Calculated properties

## Mn$_{2}$CuK$_{2}$HS$_{4}$ in C2/m
DFT-r2SCAN results
maximum on-site magnetic moment: 3.98 μB
saturation magnetization: 0.00 T
lowest energy among non-FM spin configurations, referenced to FM: -251.1 meV per magnetic atom

## TcMoBa$_{3}$O$_{7}$ in Cmcm
DFT-r2SCAN results
remark: the magnetic order is undecided
maximum on-site magnetic moment: 1.41 μB
saturation magnetization: 0.07 T
absolute value of the spin polarization at E$_{F}$: 100 %

## Mn$_{3}$B$_{2}$N in Cmmm
DFT-r2SCAN results
maximum on-site magnetic moment: 3.13 μB
saturation magnetization: 0.00 T
absolute value of the spin polarization at E$_{F}$: 0.00 %
lowest energy among non-FM spin configurations, referenced to FM: -92 meV per magnetic atom

## HfMnCu$_{2}$S$_{4}$ in Pc
r2SCAN+rVV10 results
maximum on-site magnetic moment: 4.17 μB
saturation magnetization: 0.00 T
lowest energy among non-FM spin configurations, referenced to FM: -42.4 meV per magnetic atom

## Pd$_{2}$Co$_{2}$Te in Fdd2
DFT-PBEsol results
maximum on-site magnetic moment: 1.53 μB
saturation magnetization: 0.53 T
absolute value of the spin polarization at E$_{F}$: 71 %
lowest energy among non-FM spin configurations, referenced to FM: 30 meV per magnetic atom

## NiFeAs in P4/nmm
DFT-r2SCAN results
maximum on-site magnetic moment: 2.75 μB
saturation magnetization: 0.81 T
absolute value of the spin polarization at E$_{F}$: 23 %
lowest energy among non-FM spin configurations, referenced to FM: 8 meV per magnetic atom

## CrMoTaC in P4/nmm
DFT-r2SCAN results
maximum on-site magnetic moment: 2.85 μB
saturation magnetization: 0.00 T
absolute value of the spin polarization at E$_{F}$: 0.00 %

## CoZnSr$_{2}$O$_{4}$ in P2$_{1}$/c
r2SCAN+U results
maximum on-site magnetic moment: 2.42 μB
saturation magnetization: 0.00 T
lowest energy among non-FM spin configurations, referenced to FM: -48 meV per magnetic atom